Simulation summary

Mg-substituted rocksalt CaO (2 Mg_Ca per 16-f.u. cell), one quasi-random cell, stress-free by HSE06 on r2SCAN+rVV10 geometries (remark: not checked against measurements) → formation energy with respect to 0.875 rocksalt CaO + 0.125 rocksalt MgO 89.6 meV per formula unit
clean (100) surface of TiN, Ga atom (in ClGa; bonded to Cl) of reacted GaCl3 (split into ClGa (on Ti) and 2 × Cl (on Ti)), coverage 0.86 per nm² by PBEsol ΔSCF on r2SCAN+rVV10 geometries (remark: its lab check passed, but had no case like this; its calibration, in a metal, may not carry over; other products may be lower) → binding energy of the Ga 2p3/2 photoemission line (zero at the Fermi level, calibrated using one measured line) 1117.71 eV
tin segregated at the Mo(110)∥Ru(0001) coincidence interface, one solute atom per 1.05 nm², matched at 15:16 surface cells, rotated by 24.7°, Ru strained by 3% and 0.9% by PBEsol (remark: not checked against measurements; an idealized interface, with no sites tried inside the Ru) → solute binding energy at the most stable site relative to a substitutional site in bulk Mo, negative if bound -0.46 eV
zircon (ZrSiO₄), cerium incorporated on the silicon sublattice by HSE06 → nearest-neighbour distance d_NN of Ce (neighbour: O), charge +2 1.98 Å, magnitude of the Ce displacement from its lattice site for defect charge +2 0.61 Å, nearest-neighbour distance d_NN of Ce (neighbour: O), charge 0 1.96 Å, magnitude of the Ce displacement from its lattice site for defect charge 0 0.68 Å, nearest-neighbour distance d_NN of Ce (neighbour: O), charge -1 2.09 Å, magnitude of the Ce displacement from its lattice site for defect charge -1 0.77 Å
O vacancy near the SiO₂/Si₀.₇₅Ge₀.₂₅(001) interface, with Si₀.₇₅Ge₀.₂₅ strained to Si, 5.7 Å into the amorphous SiO2 from interface 1, total charge 0, reaction: Si-Si + HF → Si-F + H-Si by r2SCAN (remark: one path at one site in one model; the reactants have a lower arrangement; not checked against measurements) → initial-state energy relative to the isolated neutral site and gas-phase HF -0.05 eV
vacant N site near the boundary between HfO₂ and GaN(0001), 1.5 Å into the GaN from interface 1, the Ga face, (0001), of GaN against HfO2, at a site bonded to 4 Ga by HSE06 (remark: one site in one model; a metastable level; this method missed its lab check) → Franck–Condon (vertical) charge transition level, 0 → -1, above the GaN valence band edge 3.49 eV, reorganization energy in the final charge state, q = 0 → -1 0.84 eV, Franck–Condon (vertical) charge transition level, -1 → 0, above the GaN valence band edge 1.78 eV, reorganization energy in the final charge state, q = -1 → 0 0.86 eV, offset ΔQ of the potential energy minima in the configuration coordinate diagram, 0/-1 3.5 amu^½ Å
an O vacancy with added H near the interface of amorphous HfO2 on amorphous SiO2, 1.5 Å into the amorphous SiO2 from interface 1 by HSE06 (remark: one site in one model; the defect moves or rebonds away from this site; includes a wider rearrangement of the stack; not checked against measurements) → H binding energy relative to interstitial H 4.0 Å into a-SiO₂, positive if bound, E_F at the CBM of a-HfO₂ 1.65 eV
gas-phase dissociative electron attachment e⁻ + As(iPr)3 → As(iPr)2⁻ + iPr by r2SCAN-D4//ωB97X-D3(BJ) (remark: not checked against measurements) → reaction threshold energy from thermochemistry at 0 K 1.26 eV
β-Si₃N₄, technetium incorporated on the silicon sublattice, charge -2, spin 1/2, about C1 symmetry, nucleus: Si with 4 N at 1.64 to 1.77 Å, 2.94 Å from the atom with the most spin by r2SCAN on HSE06 geometries → Voronoi atomic spin population ρ 0.007 electrons
bare m-ZrO₂(1̄11) surface, recoil ejection of Zr from the surface, kick along the outward normal to the Zr atom, which has 6 Zr-O bonds to the surface and lies 0.90 Å below the highest atom, 1.33 nm² cell at 0 K by RPBE on r2SCAN geometries (remark: not checked against measurements; the free atom's calculated spin isn't the real one's) → rigid dissociation energy for loss of neutral Zr (no atoms relaxed) 21.76 eV
orthorhombic Si₂N₂O (space group Cmc2₁, orthorhombic), oxygen antisite on the nitrogen site, net spin 1 μB at charge 0 and 0 μB at charge -1, in a metastable form at charge -1 by r2SCAN (remark: one charge is never the lowest (negative U); such energies were too low in their lab check) → vertical photoluminescence energy for electron capture at charge 0 0.32 eV, optical ionization energy (vertical) for electron detrapping from charge -1 3.19 eV, photon energy of vertical emission on hole capture at charge -1, if radiative 2.44 eV, vertical optical transition energy for hole ionization at q = 0 5.31 eV
gaseous Fe2(C4H14NSi2)4 in the saturated vapor over solid Fe2(C4H14NSi2)4 (C4H14NSi2 has SMILES C[SiH](C)[N-][SiH](C)C), molecular crystal, space group P-1, 1 formula unit per primitive cell by r2SCAN-D4//rev-vdW-DF2 (remark: the same calculation in rev-vdW-DF2 missed its lab check on differences between like compounds; melting and decomposition are ignored; this method overstates metal-organics' vapor pressures, on average over tenfold; the crystal's bond lengths may be wrong, to judge by measurements) → mole fraction at T(P_vap = 1 Torr) 0.94
bare tetragonal SrTiO3(001), SrO-ended, ordered monolayer of the amine C6H7N (R-NH2 → RNH2*, R = phenyl), 3.3 molecules per nm², 1 per cell by optB88-vdW on rev-vdW-DF2 geometries (remark: this kind of calculation missed its lab check; such changes were mostly too negative) → work function shift ΔΦ on coating (vacuum-level step, excluding band bending) 0.27 eV
Hf-O bond scission by aqueous OH⁻ in HfF₃-OSi(OH)₃ (a model cluster for Hf silicate), 3 further explicit waters, etchant at 1 mol/L, hydrolysis by ωB97M-V/SMD//B3LYP-D4 (remark: this method missed its lab check; the metal has fewer neighbors than in many solids, so may react far more easily than its film; the metal may hold too few waters; ωB97M-V's barriers on metals are below measured ones; forms with a further bridge, which can be much lower, were left out) → ΔΔG‡_solv (continuum model, 25 °C) 11.6 kJ mol⁻¹, contribution of the zero-point energy change to the free energy of activation at 25 °C -7.7 kJ mol⁻¹, ΔH‡_thermal (25 °C, excl. ZPE) 1.3 kJ mol⁻¹, entropy term (-TΔS) of the free energy barrier at 25 °C -4.4 kJ mol⁻¹
ZrSi2 (space group Cmcm), interstitial C next to a vacancy of Zr by r2SCAN (remark: not checked against measurements) → ΔE_f relative to the most stable C site (Zr-rich limit set by E_f = 0 for a native defect) 3.40 eV, ΔE_f relative to the most stable C site (Si-rich limit set by E_f = 0 for a native defect) 0.00 eV, formation energy above that of the most favorable C site, for chemical potentials at the middle of their allowed range 1.05 eV
O vacancy with added H near the interface of amorphous SiO₂ on β-Ga₂O₃(2̄01), 1.0 Å into the β-Ga2O3 from interface 1 by r2SCAN (remark: one site in one model; one charge is only metastable; the passivant doesn't stay bonded at the defect; its depth differs with its charge; the same calculation in HSE06 missed its lab check) → defect transition energy (+1/0) measured upward from the top of the β-Ga₂O₃ valence band 3.98 eV, defect transition energy (+1/-1) measured upward from the top of the β-Ga₂O₃ valence band 3.72 eV